Computed values

When a surface Si atom (bonded to 3 N, and to Cl of the adsorbate; 0.2 Å above the adsorbate-free surface's top heavy atom) beside intact adsorbed SiCl4 on pristine β-Si₃N₄(10-10) (surface concentration Γ = 0.76 nm⁻²) is calculated with PBEsol ΔSCF on r²SCAN+rVV10 geometries (remark: its lab check passed, but had no case like this; at best metastable, as a reacted form is lower), the EB(Si 2p3/2) (adsorbate-free surface E_vac = 0, calibrated to one experimental line) is 108.12 eV and the Si 2p3/2 BE shift from the substrate signal is 0.85 eV.